First-principles data

cubic Ga4Ni4Sr3 (space group I-43m, No. 217) was studied in DFT-r2SCAN, where its interband ε2 at 0.5 eV equals 98, its interband ε2 at 0.75 eV equals 69, its interband ε2 at 1 eV equals 32, its interband ε2 at 1.25 eV equals 17, its interband ε2 at 1.5 eV equals 16 and its interband ε2 at 2 eV equals 15. Zr3SnO8 (space group I-42m) was studied in DFT-r2SCAN, where its conduction-band effective mass equals 1.30 m_e. HfZrRuRh (space group F-43m) was studied in DFT-r2SCAN, where its E_f equals -0.79 eV atom⁻¹. monoclinic GaAg8Mg2 (space group C2/m, No. 12) was studied in DFT-r2SCAN, where its shortest Mg–Ag distance equals 2.82 Å, its shortest Ag–Ga distance equals 2.83 Å and its dNN(Ag–Ag) equals 2.86 Å. orthorhombic Pb3O4BF (space group Pbcm, No. 57) was studied in r²SCAN+rVV10, where its hole effective mass along the a axis equals 0.80 m_e, its b-axis hole mass mh,b equals 2.5 m_e and its hole effective mass along the c axis equals 4.1 m_e. monoclinic Zr2Cs3P5S18 (space group Cc, No. 9) was studied in DFT-r2SCAN, where its electronic band gap at the r2SCAN level without SOC equals 2.23 eV. triclinic NbCoLaBaO6 (space group P1, No. 1) was studied in r²SCAN+U, where its E_f equals -3.01 eV atom⁻¹. triclinic PbSi7P10 (space group P1, No. 1) was studied in DFT-r2SCAN, where its average partial charge on lead by Bader partitioning equals 0.81 e, its average partial charge on silicon by Bader partitioning equals 2.04 e and its average partial charge on phosphorus by Bader partitioning equals -1.51 e. Within DFT-r2SCAN, the 119Sn Mössbauer parameters of tetragonal SnGa9In2 (space group P4/mmm, No. 123) is found to have a δIS (Sn, rel. to CaSnO3 or SnO2) of 2.66 mm/s, a Sn Mössbauer ΔEQ of 0.07 mm/s, an electric field gradient Vzz at Sn of -0.84 ×10²¹ V/m² and a Sn quadrupolar asymmetry parameter ηQ of 0.00. Within r²SCAN+U, green phase CuDy2BaO5 is found to have an average spin moment per Cu atom including induced moments of 1 Bohr magnetons. Within DFT-r2SCAN, tetragonal PtCr2VN (space group P4/mmm, No. 123) is found to have an absolute value of the nuclear quadrupole coupling constant of chromium of 16.5 MHz, a max. NQR freq. (Cr) of 8.28 MHz, an electric field gradient Vzz at N of -1.11 ×10²¹ V/m², a N quadrupolar asymmetry parameter ηQ of 0.00, an absolute value of the nuclear quadrupole coupling constant of nitrogen of 0.548 MHz and a max. NQR freq. (N) of 0.411 MHz. Within DFT-r2SCAN, Ta6VPd (space group I4/mmm) is found to have a volume per atom of 17.1 Å3/atom. trigonal PuMg2Cs3Br9 (space group P-3m1, No. 164) was studied in r²SCAN+U, where its net magnetic moment μ equals 0.40 μ_B/atom. rhombohedral In2MgSe4 (space group R-3m, No. 166) was studied in r²SCAN+rVV10, where its G-modulus equals 15.6 GPa, its Young's modulus E equals 40.7 GPa, its Poisson ratio (ν) equals 0.30, its crystal density equals 4.98 g/cm3, its bulk modulus (K) equals 33.0 GPa and its AU equals 1.0. Within DFT-r2SCAN, rhombohedral Ag2Pt7Sr3 (space group R-3m, No. 166) is found to have a dNN(Pt–Pt) of 2.74 Å, a shortest Pt–Ag distance of 2.77 Å, a shortest Sr–Pt distance of 3.15 Å and a shortest Sr–Ag distance of 3.18 Å. Within r²SCAN+rVV10, tetragonal BiBa4Se2 (space group I41/amd, No. 141) is found to have a ħω_p of 1.11 eV, a r.m.s. Fermi speed of 2.20 ×10⁵ m/s, a resistivity–mean free path product (ρλ) of 104 ×10⁻¹⁶ Ω m², a minimum unscreened plasma frequency of 1.10 eV, a plasma frequency along the direction where it is highest of 1.12 eV and a resistivity × MFP along the best axis of 100 ×10⁻¹⁶ Ω m².